{"formula": "O on C's site with added H near the interface of SiO2 on 4H-SiC(11-20)", "case": "2.5 Å into the 4H-SiC from interface 1", "xc": "HSE06", "remark": "one site in one model; not checked against measurements", "Eb(H) at constant q = +1 (vs. free H atom, Eb > 0 means bound) [eV]": 3.16, "Eb(H) at constant q = 0 (vs. free H atom, Eb > 0 means bound) [eV]": 1.54, "H binding energy Eb (vs. free atom, positive = bound, EF at the 4H-SiC VBM) [eV]": 3.16, "energy released on binding a free H atom with the Fermi level in the middle of the 4H-SiC band gap [eV]": 2.95, "E_bind(H) (isolated-atom reference, exothermic positive, EF = E_CBM of 4H-SiC) [eV]": 2.21}
{"formula": "1T-HfS2", "sg": "P-3m1", "case": "B on S's site", "xc": "DD-RSH-CAM", "remark": "a charge may not be stable", "transition level ε(+/2-) measured from the VBM [eV]": 1.83, "transition level ε(+/2-) measured down from the CBM [eV]": 0.24, "transition level ε(2-/3-) measured from the VBM [eV]": 1.98, "transition level ε(2-/3-) measured down from the CBM [eV]": 0.08}
{"formula": "monoclinic hafnium oxide", "sg": "P21/c", "case": "Zr substituting for Hf neighboring Ta substituting for Hf (Zr(Hf)–Ta(Hf)), charge +1, atom: O with 1 Ta at 2.05 Å, 2 Hf at 2.19 to 2.29 Å and 1 Zr at 2.33 Å, 2.1 Å from the defect", "xc": "HSE06 ΔSCF on r²SCAN geometries", "remark": "such values missed their lab check", "O 1s XPS chemical shift vs. the equivalent site in the defect-free crystal [eV]": 0.41, "O 1s core-level binding energy shift relative to the average over O sites in the perfect crystal [eV]": 0.67}
{"formula": "the aqueous cleavage of the B-N bond of B(NH2)2-NHB(NH2)2 (a cluster model of boron nitride) by HF", "case": "3 further explicit waters, etchant at 1 mol/L, associative path", "xc": "ωB97M-V/SMD//B3LYP-D4", "remark": "this method missed its lab check", "electronic complexation energy (reactant complex minus separated reactants) [kJ mol⁻¹]": -62.4, "relative electronic energy of TS1 (B–F bond forming, separated reactants = 0) [kJ mol⁻¹]": -34.6, "relative electronic energy of the first intermediate (adduct, separated reactants = 0) [kJ mol⁻¹]": -83.8, "electronic energy of the second transition state (hydrogen transfer) with respect to the isolated reactants [kJ mol⁻¹]": -39.2, "electronic energy of the second intermediate (adduct) relative to the isolated reactants [kJ mol⁻¹]": -44.1, "relative electronic energy of TS3 (H transfer, separated reactants set to zero) [kJ mol⁻¹]": -38.6}
{"formula": "gas-phase oxidative addition TaHCp2 + HBr → TaH2Cp2Br", "xc": "ωB97X-D3(BJ)", "Hirshfeld partial charge on the Ta atom of the first reactant [e]": 0.24, "reacting Br-H bond distance in reactant 2 [angstrom]": 1.42, "Mayer bond index for the Br-H bond that reacts in the second reactant": 0.99, "charge on the bromine centre in the second reactant by Hirshfeld partitioning [e]": -0.10}
{"formula": "Pt_2 on β-Si3N4(10-10) (4.5 NH2 nm⁻² and 4.5 NH nm⁻²)", "case": "no chemical reaction with the support", "xc": "HSE06+D3(BJ)//r²SCAN+rVV10", "remark": "the same calculation in r2SCAN+rVV10 missed its lab check; may include a change of the surface itself; an atom lies within the surface; a lower flat form between the capping groups may have been missed", "energy of the non-flat (heaped or upright) geometry referenced to the flat-lying geometry [eV]": 0.16}
{"formula": "otherwise H-terminated 4H-SiC(11-20)", "case": "reaction CH3* + H* → CH2* + H2(g) (elimination from an adsorbed fragment; the group's H leaves with the other site's H) at two bonded surface atoms (Si-CH3 and C-H), 1.07 nm² surface cell", "xc": "transition-state theory on r²SCAN+rVV10", "remark": "not checked against measurements", "log₁₀[k(1100 °C)/s⁻¹] for the barrier-crossing step": -0.9, "log₁₀[k(1350 °C)/s⁻¹] for the barrier-crossing step": 1.5, "log₁₀[k(1600 °C)/s⁻¹] for the barrier-crossing step": 3.3}
{"formula": "clean rutile GeO2(110)", "case": "ordered monolayer of the phosphonic acid C6H7O3P (R-PO(OH)2 → RPO3H* + H*, R = phenyl, H* on a surface anion)", "xc": "rev-vdW-DF2", "remark": "not checked against measurements; sensitive to the slab's thickness; a small difference, which magnifies errors; at one density or more, a proton has passed between the heads, so the equation gives their average form", "incremental reaction energy per added molecule (2.80 → 3.74 nm⁻², negative if exothermic) [eV]": -1.6}
{"formula": "amorphous In-Zn oxide (In:Zn = 1:1)", "case": "Zn atom (bonded to 4 O; 3.49 Å from the defect) at interstitial H (charge -1; as H on metal; nearest metals In at 1.8 Å, In at 2.7 Å, Zn at 2.9 Å, In at 2.9 Å and Zn at 3.5 Å)", "xc": "r²SCAN", "remark": "not checked against measurements; a learned potential made the glass; the structure isn't a minimum in HSE06; usually not the lowest form at this charge; without the cell's charged background, about 0.2 eV higher per unit of positive charge; with the core hole its sign may differ", "Zn 1s binding energy shift in the initial-state approximation, relative to the Zn mean in the pristine film [eV]": 0.01, "initial-state chemical shift of the Zn 1s XPS binding energy from the same atom's defect-free value [eV]": 0.04}
{"formula": "the reaction CH3CH2OH* → CH3CH2O* + H* on Ru(0001) precovered with 2.9 tmm per nm²", "case": "1.02 nm² cell, tmm: trimethylenemethane", "xc": "r²SCAN+rVV10//rev-vdW-DF2", "remark": "not checked against measurements", "reaction energy with each species adsorbed separately [eV]": -0.64}
{"formula": "the reaction COOH* → COH* + O* on Rh(100)", "xc": "RPBE//rev-vdW-DF2", "activation energy from the adsorbed reactant [eV]": 1.05}
{"formula": "α-Al2O3", "sg": "R-3c", "case": "Mn on Al's site, charge +1, spin 3/2, about C3 symmetry, nucleus: Al with 6 O at 1.84 to 1.99 Å, 2.82 Å from the atom with the most spin, mean of 3 alike", "xc": "DD-PBE0 on HSE06 geometries", "remark": "the isotropic part lacks core polarization", "isotropic component of the aluminum-27 hyperfine interaction [MHz]": 4.14, "axial part b of the aluminum-27 hyperfine interaction (A∥ = A_iso + 2b) [MHz]": 1.05}